DFT results

A neutral native aluminum interstitial (Al_i) in intermetallic NbAl12 (Im-3) (26-atom cell) was studied in PBE, where its near-Fermi-level density of states (DOS, window half-width ≈ 0.4 eV) equals 0.380 states/eV per atom. B substituting for Si (site 1 of 3) in SnSi3Ge4 (Cm) (1 in 12) was studied in r2SCAN, where its near-Fermi-level density of states (DOS, window half-width ≈ 0.4 eV) equals 0.100 states/eV per atom. Within PBEsol, an iron-for-cobalt substitution (Fe_Co) (6-fold site) in Co3Al2GeO8 (Imm2) (1 in 6) is found to have a near-Fermi-level density of states (DOS, window half-width ≈ 0.4 eV) of 0.432 states/eV per atom, an electron spin polarization in an energy window around E_F of -15.09 %, a net spin magnetization integrated over the cell of 5.208 μ_B and a maximum site-projected spin moment of 3.180 μ_B. Within PBE, cadmium oxide (CdO) (Fm-3m) (remark: doubtful) is found to have a near-Fermi-level density of states (DOS, window half-width ≈ 0.4 eV) of 0.047 states/eV per atom. GaBSb2 (R3m) was studied in LDA, where its near-Fermi-level density of states (DOS, window half-width ≈ 0.4 eV) equals 0.087 states/eV per atom. S substituting for N (next to 6 Zr) in Hf2Zr2CN3 (R3m) (1 in 12) was studied in PBEsol, where its near-Fermi-level density of states (DOS, window half-width ≈ 0.4 eV) equals 0.266 states/eV per atom. A neutral Ti vacancy in TiTaSi4 (Amm2) (30-atom cell) was studied in PBE, where its near-Fermi-level density of states (DOS, window half-width ≈ 0.4 eV) equals 0.325 states/eV per atom. Within PBEsol, intermetallic Mg2Pb (P-3m1) is found to have a near-Fermi-level density of states (DOS, window half-width ≈ 0.4 eV) of 0.388 states/eV per atom. intermetallic Co2NiCu2 (P3m1) was studied in PBEsol (remark: doubtful), where its near-Fermi-level density of states (DOS, window half-width ≈ 0.4 eV) equals 0.851 states/eV per atom and its electron spin polarization in an energy window around E_F equals -54.41 %. Within r2SCAN, cobalt nickel silicide (CoNi3Si8) (Pm-3m) is found to have a near-Fermi-level density of states (DOS, window half-width ≈ 0.4 eV) of 0.157 states/eV per atom. TiNb2CN2 (Imm2) was studied in PBEsol, where its near-Fermi-level density of states (DOS, window half-width ≈ 0.4 eV) equals 0.367 states/eV per atom. Within PBE, a nitrogen-for-selenium substitution (N_Se) (site 1 of 2) in Pt2SSe2Te (Pm) (1 in 8) is found to have a near-Fermi-level density of states (DOS, window half-width ≈ 0.4 eV) of 0.302 states/eV per atom. Within PW91, sederholmite (NiSe) is found to have a near-Fermi-level density of states (DOS, window half-width ≈ 0.4 eV) of 0.681 states/eV per atom. An indium-for-germanium substitution (In_Ge) in Ti2SiGe (Pmmm) (1 in 8) was studied in PBE, where its near-Fermi-level density of states (DOS, window half-width ≈ 0.4 eV) equals 0.640 states/eV per atom. Within r2SCAN, an aluminum-for-germanium substitution (Al_Ge) in Heusler LiPd2Ge (12.5% Al) is found to have a near-Fermi-level density of states (DOS, window half-width ≈ 0.4 eV) of 0.435 states/eV per atom. Ti3VSi8 (C222) was studied in PW91, where its near-Fermi-level density of states (DOS, window half-width ≈ 0.4 eV) equals 0.315 states/eV per atom. Sr2Pd4As2SbP (P4mm) was studied in r2SCAN, where its near-Fermi-level density of states (DOS, window half-width ≈ 0.4 eV) equals 0.392 states/eV per atom. A phosphorus-for-sulfur substitution (P_S) (site 1 of 3) in TaMoS3Se (P3m1) (1 in 12) was studied in LDA, where its near-Fermi-level density of states (DOS, window half-width ≈ 0.4 eV) equals 0.355 states/eV per atom. intermetallic Pt2ZnAg (P4/mmm) was studied in PBEsol, where its near-Fermi-level density of states (DOS, window half-width ≈ 0.4 eV) equals 0.475 states/eV per atom. A neutral vacant carbon site (Va_C) (site 3 of 4) in GeSi4C4Sn (P3m1) (30-atom cell) was studied in PBEsol, where its near-Fermi-level density of states (DOS, window half-width ≈ 0.4 eV) equals 0.161 states/eV per atom. Within r2SCAN, intermetallic ScRu (R-3m) (under +2% of biaxial strain in the (111) plane) is found to have a near-Fermi-level density of states (DOS, window half-width ≈ 0.4 eV) of 0.767 states/eV per atom. hafnium zirconium titanium nitride (HfZr2Ti3N6) (Cm) was studied in r2SCAN, where its near-Fermi-level density of states (DOS, window half-width ≈ 0.4 eV) equals 0.378 states/eV per atom. Mg2CoRhNi4C2 (I4/mmm) was studied in PBE, where its near-Fermi-level density of states (DOS, window half-width ≈ 0.4 eV) equals 0.601 states/eV per atom. A phosphorus-for-carbon substitution (P_C) in α-Ti3AlC2 (25% P) was studied in r2SCAN, where its near-Fermi-level density of states (DOS, window half-width ≈ 0.4 eV) equals 0.446 states/eV per atom. Within r²SCAN+D3(BJ), a bismuth-for-tellurium substitution (Bi_Te) (site 2 of 2) in Sn2SSeTe2 (P3m1) (25% Bi) is found to have a near-Fermi-level density of states (DOS, window half-width ≈ 0.4 eV) of 0.332 states/eV per atom. A neutral tantalum-on-tungsten antisite (Ta_W) (site 1 of 2) in tantalum tungsten molybdenum selenide (TaW2MoSe8) (Pmm2) (24-atom cell) was studied in PBE+D3(BJ), where its near-Fermi-level density of states (DOS, window half-width ≈ 0.4 eV) equals 0.306 states/eV per atom. Within PBEsol, a manganese-for-titanium substitution (Mn_Ti) in zirconium titanium nitride (ZrTiN2) (P4/mmm) (1 in 8) is found to have a near-Fermi-level density of states (DOS, window half-width ≈ 0.4 eV) of 0.406 states/eV per atom, an electron spin polarization in an energy window around E_F of 3.44 %, a net spin magnetization integrated over the cell of 4.284 μ_B and a maximum site-projected spin moment of 3.831 μ_B. A neutral vacant silicon site (Va_Si) in nickel ruthenium silicide (Ni3RuSi8) (Pm-3m) (24-atom cell) was studied in LDA, where its near-Fermi-level density of states (DOS, window half-width ≈ 0.4 eV) equals 0.351 states/eV per atom. A neutral vacant cobalt site (Va_Co) in cobalt nickel silicide (Co3NiSi8) (Pm-3m) (24-atom cell) was studied in r2SCAN, where its near-Fermi-level density of states (DOS, window half-width ≈ 0.4 eV) equals 0.248 states/eV per atom. Within PBE+D3(BJ), a lead-for-titanium substitution (Pb_Ti) (site 2 of 2) in lithium titanium sulfide (LiTi3S6) (P-3m1) (1 in 9) is found to have a near-Fermi-level density of states (DOS, window half-width ≈ 0.4 eV) of 0.433 states/eV per atom. A molybdenum-for-titanium substitution (Mo_Ti) in zirconium titanium nitride (ZrTi2N3) (I4/mmm) (1 in 10) was studied in PBE, where its near-Fermi-level density of states (DOS, window half-width ≈ 0.4 eV) equals 0.408 states/eV per atom. intermetallic Th2Al5Pt (Amm2) was studied in r2SCAN, where its near-Fermi-level density of states (DOS, window half-width ≈ 0.4 eV) equals 0.443 states/eV per atom and its maximum zone-centre vibrational frequency of the computational cell equals 352.5 cm^-1.